Relaxed structures from a DFT study of In on Hf's site near the interface of amorphous HfO2 on amorphous InGa3Zn2O8

They can include metastable forms and reference structures, such as a clean host or a free molecule. Learned potentials proposed many of the starting structures, and made any amorphous part.

A periodic cell (Ga30Hf39In11O160Zn20, net moment 1 μB), relaxed in HSE06:
260
Lattice="11 0 0 0 11 0 0 0 25.96" pbc="T T T"
O 6.33 8.309 0.001
Ga 0.893 4.841 0.164
O 0.613 1.285 0.394
Ga 1.809 9.305 0.559
O 4.504 5.725 0.73
O 0.62 7.921 0.724
O 4.294 10.964 0.667
O 10.239 5.804 0.925
O 3.468 8.437 0.912
Zn 4.732 1.875 0.994
In 9.715 2.406 1.111
O 7.664 9.925 1.342
Zn 7.248 0.822 1.717
O 1.813 5.458 1.679
O 7.198 5.841 1.671
Zn 7.078 7.933 1.804
In 9.739 9.81 1.855
O 0.977 10.291 1.932
Ga 1.371 1.245 2.139
O 6.193 2.6 2.139
Zn 5.694 4.57 2.062
Ga 4.488 9.75 2.099
O 3.123 1.988 2.186
Ga 0.482 6.733 2.242
O 9.067 7.775 2.336
O 0.561 2.973 2.409
In 3.445 6.743 2.445
O 9.311 0.839 2.49
Ga 8.889 5.563 2.522
O 8.872 3.685 2.56
Zn 2.611 3.806 2.705
O 5.208 8.053 2.866
O 5.744 0.032 3.003
O 1.681 7.818 3.126
O 4.216 4.897 3.365
O 10.576 5.747 3.533
O 3.3 10.141 3.452
Zn 7.516 2.841 3.628
Zn 4.017 0.977 3.712
Ga 1.473 9.618 3.729
Ga 0.157 4.033 3.889
O 10.265 9.632 4.003
O 1.15 0.711 4.069
O 8.158 6.042 4.267
In 10.066 0.779 4.516
In 9.04 7.935 4.489
Ga 6.732 10.63 4.477
O 1.888 4.252 4.563
Ga 5.427 7.86 4.713
O 7.084 8.865 4.674
O 8.001 0.956 4.942
O 3.455 6.89 4.877
O 10.243 2.941 5.048
O 6.58 3.564 5.093
Ga 3.447 5.046 5.155
O 3.666 1.934 5.283
Ga 7.209 5.186 5.544
O 1.592 9.272 5.581
O 5.888 6.427 5.72
O 5.853 0.221 5.977
In 1.883 1.225 6.018
Ga 2.75 8.01 6.133
Zn 5.043 2.897 6.172
O 4.561 8.682 6.332
O 9.723 7.878 6.443
O 10.793 0.312 6.558
Zn -0.001 9.305 6.688
Ga 7.423 1.093 6.765
Ga 10.443 3.39 6.812
O 4.055 4.525 6.832
Ga 4.724 10.365 7.113
O 1.041 2.617 7.32
O 10.541 5.132 7.305
O 7.948 5.182 7.257
Zn 5.658 7.227 7.417
O 3.009 10.985 7.379
O 6.308 2.321 7.57
O 9.076 2.321 7.571
Ga 9.12 6.605 7.622
O 2.043 7.421 7.717
O 8.294 10.755 7.773
Ga 9.896 0.642 8.193
O 7.401 7.646 8.225
Zn 0.922 5.891 8.294
O 5.769 10.399 8.602
In 7.686 3.611 8.671
O 0.401 9.803 8.66
Ga 4.208 4.678 8.77
Ga 7.437 9.415 8.845
O 4.542 6.659 8.887
Ga 2.191 10.336 8.902
Zn 1.781 2.662 9.02
Zn 5.463 1.554 9.187
O 3.771 2.89 9.158
O 10.2 6.899 9.208
Ga 2.848 7.391 9.457
O 6.017 4.648 9.552
O 2.371 5.473 9.613
O 3.453 9.178 9.577
O 1.952 0.78 9.965
O 9.892 0.996 10.018
Ga 10.72 8.695 10.016
O 7.17 2.076 10.094
O 8.945 9.327 10.11
In 6.32 6.65 10.195
O 8.869 4.171 10.433
O 6.42 8.847 10.472
O 1.334 7.842 10.609
Ga 9.556 5.877 10.679
Ga 4.857 9.899 10.668
O 4.817 0.717 10.767
O 1.134 3.154 10.758
Ga 8.31 0.971 11.017
Zn 0.472 0.464 11.115
In 3.304 2.009 11.212
O 8.147 6.869 11.156
Ga 1.844 4.805 11.422
Zn 7.246 3.51 11.554
O 3.54 4.028 11.713
O 10.972 5.332 11.699
Ga 7.95 8.839 11.658
O 5.073 6.692 11.858
O 0.085 9.617 11.855
In 10.285 3.182 12.058
O 7.706 10.716 12.205
O 4.509 9.39 12.378
O 8.366 2.139 12.502
Ga 4.723 5.083 12.54
Ga 1.137 8.057 12.5
O 10.988 1.32 12.79
O 2.111 6.342 12.837
O 2.822 0.966 12.932
O 6.254 4.18 12.971
Zn 5.688 8.082 13.174
O 1.27 3.732 13.329
O 7.59 8.263 13.329
O 10.596 7.411 13.404
Zn 10.407 10.465 13.466
Zn 3.467 10.243 13.642
O 9.709 4.231 13.846
Hf 0.267 5.534 13.89
Hf 7.43 0.843 14.096
Hf 1.553 1.937 14.108
O 2.101 8.65 14.063
O 4.33 5.283 14.39
Zn 8.925 7.493 14.477
O 5.738 2.074 14.695
Hf 3.185 6.961 14.719
O 8.964 10.747 14.729
Hf 5.792 4.065 15.037
O 4.921 7.991 14.958
O 0.605 10.909 15.029
O 6.136 10.664 15.262
O 8.453 2.188 15.362
O 1.683 5.686 15.382
O 3.008 2.444 15.497
O 3.341 10.601 15.547
O 7.366 5.109 15.642
O 10.105 5.967 15.641
O 0.363 2.303 15.732
Hf 9.173 4.121 15.861
Hf 9.958 0.929 16.113
Hf 4.609 1.049 16.103
O 7.961 8.016 16.059
Hf 1.568 9.521 16.161
Hf 6.167 8.907 16.416
O 2.711 7.726 16.592
O 0.026 8.142 16.647
O 5.428 3.948 17.008
Hf 1.833 3.04 17.148
O 10.959 4.133 17.117
Hf 0.703 6.243 17.09
O 10.225 10.43 17.421
O 5.482 7.2 17.518
O 5.942 1.216 17.62
Hf 9.162 8.58 17.633
O 8.453 4.287 17.79
Hf 6.854 5.655 17.795
O 9.525 1.808 17.931
O 3.52 1.927 17.884
O 7.537 9.794 17.853
O 2.184 10.117 17.905
O 2.195 4.864 18.019
O 4.985 9.697 17.98
Hf 3.686 8.094 18.431
O 1.087 1.812 18.531
O 8.247 6.952 18.522
Hf 5.294 2.86 18.79
O 10.788 5.764 18.899
Hf 10.061 3.628 18.955
O 1.647 7.536 18.957
Hf 6.397 10.936 19.221
Hf 10.053 0.311 19.27
Hf 2.67 0.548 19.305
O 6.046 4.811 19.4
O 10.17 8.743 19.441
O 3.817 6.484 19.686
O 6.909 2.12 19.817
Hf 1.742 5.639 19.925
O 4.627 0.931 19.993
O 3.236 9.415 20.102
O 8.314 10.823 20.165
O 0.805 10.852 20.208
O 0.723 3.888 20.343
In 9.468 6.627 20.284
O 4.207 3.43 20.429
O 8.875 4.516 20.401
O 9.882 2.021 20.468
Hf 0.997 8.809 20.491
O 6.132 9.722 20.944
O 2.378 1.63 21.14
Hf 4.708 5.305 21.145
O 0.448 6.867 21.248
Hf 7.598 3.228 21.331
O 8.082 7.672 21.36
Hf 0.558 2.258 21.538
O 2.643 5.576 21.741
Hf 8.097 9.61 21.822
Hf 4.358 9.047 21.863
O 10.262 9.507 21.924
Hf 4.214 1.99 21.995
O 6.592 4.869 21.973
O 5.286 7.16 22.016
O 2.296 8.459 22.177
O 9.11 5.538 22.404
O 6.22 2.113 22.541
O 4.215 10.947 22.531
O 4.216 3.942 22.892
Hf 7.166 6.655 22.871
O 8.656 2.787 23.017
Hf 1.629 6.772 23.048
O 0.447 0.887 23.245
O 0.432 3.404 23.168
O 7.213 8.656 23.517
O 8.664 10.717 23.528
Hf 10.646 10.127 23.74
O 0.282 8.171 23.936
O 3.165 1.681 24.042
Hf 9.641 4.292 23.985
O 4.303 8.903 24.022
Hf 7.076 2.151 24.449
O 3.12 6.343 24.39
O 0.329 5.753 24.497
O 5.809 5.929 24.468
O 8.59 6.345 24.529
Hf 3.917 10.831 24.567
O 6.066 0.273 24.701
Hf 1.271 2.134 24.681
Hf 4.127 4.463 24.762
O 1.933 10.254 24.975
O 8.06 3.815 25.209
Hf 7.489 9.919 25.168
O 5.402 2.987 25.407
Hf 10.19 7.32 25.375
Hf 4.641 7.429 25.357
O 2.333 3.792 25.466
O 9.584 9.336 25.539
O 10.7 3.458 25.577
Zn 7.222 5.447 25.769
O 8.199 1.204 25.907

A periodic cell (Ga30Hf39In11O160Zn20, charge -1), relaxed in HSE06:
260
Lattice="11 0 0 0 11 0 0 0 25.96" pbc="T T T"
Ga 0.872 4.9 0.167
O 0.701 1.292 0.367
O 5.785 8.831 0.367
Ga 1.714 9.297 0.47
O 4.145 0.062 0.637
O 0.533 7.901 0.636
O 4.459 5.719 0.71
O 10.115 5.762 0.813
O 3.292 8.384 0.892
Zn 4.749 1.895 1.002
In 9.745 2.418 1.125
O 7.842 9.816 1.362
Zn 7.188 7.906 1.57
Zn 7.344 0.74 1.693
O 1.722 5.498 1.706
O 7.2 5.895 1.74
Ga 4.619 9.655 1.866
In 9.869 9.799 1.875
O 1.01 10.29 1.921
Zn 5.662 4.637 2.049
Ga 1.425 1.241 2.112
O 6.13 2.68 2.141
O 3.134 2.032 2.195
Ga 0.296 6.844 2.236
O 0.545 2.926 2.396
O 9.434 7.724 2.443
O 9.346 0.835 2.476
In 3.324 6.778 2.497
O 8.831 3.651 2.56
Ga 8.886 5.513 2.564
Zn 2.607 3.841 2.666
O 5.852 0.018 2.876
O 5.11 7.961 2.878
O 1.573 7.847 3.142
O 3.428 10.107 3.311
O 4.172 4.924 3.359
O 10.584 5.641 3.497
Zn 4.068 0.93 3.623
Zn 7.445 2.824 3.594
Ga 1.632 9.65 3.695
Ga 0.19 3.981 3.882
O 1.208 0.681 4.05
O 10.191 9.705 4.107
O 8.19 6.056 4.306
Ga 6.763 10.614 4.403
In 10.084 0.796 4.502
In 9.048 7.963 4.512
O 1.907 4.119 4.587
O 7.082 8.846 4.634
Ga 5.439 7.847 4.665
O 7.998 0.961 4.917
O 3.329 6.826 4.91
O 10.267 2.909 5.053
O 6.593 3.566 5.105
O 3.746 1.847 5.245
Ga 3.425 5.006 5.156
Ga 7.202 5.195 5.543
O 1.655 9.317 5.563
O 5.847 6.409 5.695
O 5.878 0.158 5.927
In 1.927 1.256 5.981
Zn 5.061 2.876 6.141
Ga 2.727 7.99 6.144
O 4.548 8.654 6.307
O 9.745 7.884 6.464
O 10.827 0.349 6.568
Zn 10.998 9.355 6.587
Ga 7.413 1.048 6.725
Ga 10.473 3.374 6.809
O 4.058 4.478 6.832
Ga 4.722 10.348 7.065
O 1.1 2.648 7.299
O 10.547 5.121 7.3
O 7.94 5.187 7.263
O 3.03 0.006 7.379
Zn 5.641 7.23 7.387
O 6.322 2.281 7.551
O 9.111 2.327 7.589
Ga 9.14 6.587 7.607
O 2.025 7.423 7.737
O 8.306 10.747 7.761
Ga 9.907 0.635 8.19
O 7.383 7.64 8.215
Zn 0.925 5.877 8.296
O 0.401 9.804 8.645
O 5.767 10.386 8.565
In 7.695 3.587 8.65
Ga 4.224 4.656 8.756
Ga 7.434 9.41 8.825
O 4.54 6.641 8.873
Ga 2.191 10.331 8.876
Zn 1.791 2.644 9.017
Zn 5.472 1.515 9.165
O 3.785 2.873 9.171
O 10.2 6.883 9.208
O 6.03 4.63 9.544
Ga 2.846 7.379 9.459
O 2.371 5.463 9.621
O 3.448 9.167 9.569
O 1.961 0.766 9.964
O 9.894 0.981 10.021
Ga 10.724 8.684 9.986
O 7.171 2.062 10.088
O 8.947 9.313 10.098
In 6.328 6.644 10.162
O 8.871 4.159 10.434
O 6.42 8.848 10.462
O 1.327 7.836 10.611
Ga 9.555 5.866 10.677
Ga 4.847 9.88 10.66
O 4.83 0.697 10.764
O 1.134 3.144 10.751
Ga 8.312 0.963 11.016
Zn 0.478 0.45 11.108
O 8.144 6.86 11.148
In 3.319 1.996 11.204
Ga 1.846 4.789 11.423
Zn 7.241 3.504 11.536
Ga 7.952 8.832 11.646
O 3.545 4.015 11.724
O 10.97 5.322 11.702
O 5.088 6.674 11.84
O 0.085 9.612 11.865
In 10.282 3.177 12.057
O 7.719 10.707 12.208
O 4.49 9.364 12.367
O 8.363 2.134 12.502
Ga 4.736 5.072 12.537
Ga 1.13 8.052 12.5
O 10.993 1.316 12.783
O 2.114 6.341 12.838
O 2.829 0.966 12.929
O 6.265 4.167 12.973
Zn 5.686 8.066 13.159
O 1.278 3.728 13.318
O 7.586 8.256 13.317
O 10.593 7.397 13.409
Zn 10.417 10.473 13.468
Zn 3.472 10.24 13.634
O 9.715 4.221 13.86
Hf 0.271 5.522 13.894
Hf 7.44 0.842 14.1
Hf 1.554 1.933 14.107
O 2.096 8.644 14.069
O 4.352 5.28 14.391
Zn 8.924 7.489 14.464
O 5.74 2.075 14.712
Hf 3.189 6.951 14.716
O 8.977 10.748 14.733
O 4.926 7.984 14.948
Hf 5.819 4.066 15.044
O 0.626 10.933 15.037
O 6.146 10.659 15.249
O 8.451 2.182 15.37
O 1.697 5.668 15.376
O 2.995 2.422 15.51
O 3.356 10.591 15.535
O 0.33 2.346 15.703
O 7.397 5.095 15.651
O 10.131 5.946 15.657
Hf 9.211 4.1 15.89
O 7.975 8.006 16.049
Hf 9.97 0.937 16.117
Hf 4.62 1.036 16.115
Hf 1.583 9.517 16.155
Hf 6.176 8.902 16.406
O 2.713 7.708 16.592
O 0.041 8.14 16.637
O 5.452 3.976 17.026
Hf 0.73 6.24 17.091
Hf 1.836 3.033 17.16
O 10.977 4.123 17.158
O 10.251 10.432 17.419
O 5.492 7.206 17.515
O 5.977 1.229 17.609
Hf 9.178 8.589 17.617
O 8.47 4.312 17.82
Hf 6.852 5.652 17.798
O 7.556 9.803 17.824
O 9.544 1.828 17.927
O 3.552 1.936 17.89
O 4.999 9.713 17.946
O 2.24 10.081 17.892
O 2.218 4.87 18.008
Hf 3.688 8.109 18.435
O 1.117 1.736 18.482
O 8.229 6.975 18.521
Hf 5.327 2.852 18.802
O 10.801 5.776 18.891
Hf 10.058 3.66 19.001
O 1.659 7.548 18.979
Hf 6.436 10.939 19.216
Hf 10.1 0.336 19.262
Hf 2.722 0.522 19.299
O 6.118 4.796 19.44
O 10.162 8.712 19.43
O 3.835 6.467 19.664
O 6.958 2.142 19.817
Hf 1.764 5.651 19.926
O 4.682 0.938 19.974
O 3.283 9.435 20.096
In 9.462 6.649 20.24
O 0.853 10.839 20.177
O 8.354 10.825 20.15
O 0.794 3.867 20.281
O 9.944 2.026 20.455
O 4.262 3.435 20.455
Hf 0.97 8.813 20.527
O 9.006 4.553 20.559
O 6.174 9.692 20.887
O 2.433 1.619 21.119
Hf 4.718 5.325 21.167
Hf 7.581 3.309 21.328
O 0.418 6.822 21.266
Hf 0.618 2.263 21.526
O 8.196 7.631 21.488
O 2.656 5.593 21.736
Hf 8.155 9.62 21.814
Hf 4.379 9.084 21.857
O 10.316 9.553 21.876
Hf 4.247 2.024 22.033
O 6.658 4.976 22.011
O 5.238 7.185 21.992
O 2.287 8.469 22.151
O 4.315 10.98 22.525
O 6.245 2.166 22.56
O 4.264 4.009 22.92
O 8.666 2.851 22.983
Hf 7.062 6.777 22.961
O 0.506 3.449 23.119
Hf 1.609 6.779 23.062
O 0.472 0.947 23.221
O 7.029 8.772 23.456
O 8.706 10.65 23.521
O 8.898 6.076 23.734
Hf 10.759 10.136 23.752
O 0.23 8.152 23.863
O 3.212 1.69 24.012
Hf 9.718 4.258 23.987
O 4.247 8.904 23.998
O 3.121 6.373 24.39
Hf 7.079 2.188 24.491
O 0.367 5.746 24.497
O 5.872 6.087 24.569
Hf 3.991 10.837 24.573
Hf 1.327 2.152 24.673
O 6.14 0.272 24.765
Hf 4.132 4.508 24.822
O 1.892 10.243 24.877
O 8.081 3.904 25.207
Hf 7.609 9.808 25.186
Hf 10.045 7.325 25.302
O 5.412 3.011 25.392
Hf 4.553 7.485 25.412
O 2.349 3.821 25.479
O 9.793 9.559 25.53
O 10.73 3.435 25.553
O 8.067 7.627 25.64
Zn 7.414 5.612 25.782
O 8.228 1.276 25.947
